crystal & space group & system & method & remark & energy of formation [eV] \\
\hline
Al3PAs2 & P3m1 & neutral antisite P on the Al sublattice (P_Al) (next to 3 As and 1 P), under +1.2% of biaxial strain in the (0001) plane ({111} on the underlying cubic axes), 24-atom cell, from the pure elements & LAK & doubtful: it includes the strain energy of another functional's geometry & 3.24 \\
NiSbS & P213 & neutral antisite S on the Sb sublattice (S_Sb), 24-atom cell, from the pure elements & r2SCAN & - & 0.58 \\
CeNiAs & P63/mmc & neutral Ni vacancy, 24-atom cell, from the pure elements & PBEsol & - & 0.91 \\
W3MoS4Te4 & P3m1 & neutral antisite S on the W sublattice (S_W) (site 2 of 3), 36-atom cell, from the pure elements & PBE+D3(BJ) & - & 3.59 \\
WMoSSe3 & Cm & neutral antisite W on the Mo sublattice (W_Mo) (next to 3 S and 3 Se), 24-atom cell, from the pure elements & PBE+D3(BJ) & - & 0.27 \\
CdPtF6 & R-3 & neutral F self-interstitial (F_i), 32-atom cell, from the pure elements & SevenNet-0+D3(BJ) (machine-learned potential) & - & 0.08 \\
α-GeSe & Pnma & neutral Ge self-interstitial (Ge_i), 32-atom cell, Se-rich & rVV10 & - & 2.39 \\
Ge3Si3N8 & P-6 & neutral N vacancy (next to 3 Si), 28-atom cell, from the pure elements & LDA & doubtful: it includes the strain energy of another functional's geometry & 6.36 \\
CsCu2Br3 & Cmcm & neutral missing Cs atom (v_Cs), 24-atom cell, from the pure elements & PBE & - & 3.14 \\
CrCS & Pmn21 & neutral missing C atom (v_C), 24-atom cell, from the pure elements & WC & doubtful: it includes the strain energy of another functional's geometry & -1.01 \\
PbGe3O8 & Immm & neutral missing O atom (v_O) (site 1 of 3), 24-atom cell, from the pure elements & PBE+D3(BJ) & doubtful: it includes the strain energy of another functional's geometry & 1.86 \\
LiAlSe2 & R-3m & neutral Se vacancy, 28-atom cell, from the pure elements & PBEsol & doubtful: it includes the strain energy of another functional's geometry & 3.61 \\
InAl2Sb3 & Cm & neutral Al-on-In antisite, 30-atom cell, from the pure elements & PET-OMat-S+D3(BJ) (machine-learned potential) & - & -0.04 \\
Ga2PAs & Cm & neutral Cu interstitial, under -0.75% of biaxial strain in the (11-20) plane ({110} on the underlying cubic axes), 36-atom cell, from the pure elements & r2SCAN+rVV10 & doubtful: it includes the strain energy of another functional's geometry & 2.33 \\
CoNiSi4 & R-3m & neutral antisite Co on the Si sublattice (Co_Si) (4-fold site), 24-atom cell, from the pure elements & rev-vdW-DF2 & doubtful: it includes the strain energy of another functional's geometry & 1.07 \\
Hf4Al2CN & P-3m1 & neutral missing C atom (v_C), 32-atom cell, from the pure elements & PET-OMat-S (machine-learned potential) & - & 3.15 \\
MoP & P63/mmc & neutral antisite P on the Mo sublattice (P_Mo) (site 2 of 2), 32-atom cell, Mo-rich & LDA & doubtful: it includes the strain energy of another functional's geometry & 4.94 \\
RhIrO4 & Cmmm & neutral O vacancy (next to 2 Ir and 1 Rh), 24-atom cell, from the pure elements & PBE & - & 3.00 \\
ordered Sn0.25Si0.75C & P-43m & neutral antisite Sn on the Si sublattice (Sn_Si), 64-atom cell, from the pure elements & r2SCAN+D3(BJ) & - & 2.37 \\
zinc-blende CdO & - & neutral H interstitial defect (H_i), 32-atom cell, O-rich & LDA & doubtful: it includes the strain energy of another functional's geometry & -1.13 \\
SiO2 & C2 & neutral missing O atom (v_O) (site 3 of 5), 24-atom cell, Si-rich & PBE & doubtful: it includes the strain energy of another functional's geometry & 1.19 \\
SiGe3N4O2 & P1 & neutral H interstitial defect (H_i), 30-atom cell, from the pure elements & MACE-MPA-0 (machine-learned potential) & - & 0.24 \\
ordered Ge0.0625Si0.9375 & Cm & neutral missing Si atom (v_Si) (site 14 of 15), 48-atom cell, Si-rich & r2SCAN & doubtful & 3.00 \\
AlBN2 & Pm & neutral N self-interstitial (N_i), 32-atom cell, from the pure elements & LDA & doubtful: it includes the strain energy of another functional's geometry & 1.51 \\
cubic BaSnO3 & Pm-3m & neutral Sn self-interstitial (Sn_i), 35-atom cell, from the pure elements & r2SCAN & doubtful: it includes the strain energy of another functional's geometry & 10.45 \\
Ti3CN2 & P-3m1 & neutral missing C atom (v_C), 24-atom cell, from the pure elements & PBE & - & 1.05 \\
Fe3Sn & Fm-3m & neutral missing Fe atom (v_Fe) (next to 4 Fe and 4 Sn), 32-atom cell, Sn-rich & PBEsol & - & 0.15 \\
Ta5Ge3 & Fmmm & neutral missing Ta atom (v_Ta) (11-fold site), 32-atom cell, Ta-rich & PBE & - & 2.02 \\
SnWS2TeSe & P3m1 & neutral Te-on-Sn antisite, 24-atom cell, from the pure elements & rev-vdW-DF2 & doubtful: it includes the strain energy of another functional's geometry & 0.61 \\
In3Ga3P2Sb4 & P2 & neutral missing P atom (v_P) (site 1 of 2), 24-atom cell, from the pure elements & PBE & doubtful & 1.50 \\
ordered AlP0.5As0.5 & Cm & neutral P self-interstitial (P_i), 36-atom cell, from the pure elements & WC & doubtful: it includes the strain energy of another functional's geometry & 3.39 \\
NbMoPd2Si2 & Pmn21 & neutral missing Si atom (v_Si) (next to 2 Mo, 3 Nb and 4 Pd), 24-atom cell, from the pure elements & PBE & - & 2.45 \\